AcAs [Fm$\bar{3}$m, #225]; r²SCAN+rVV10; total magnetic moment per atom 0.00 μ_B/atom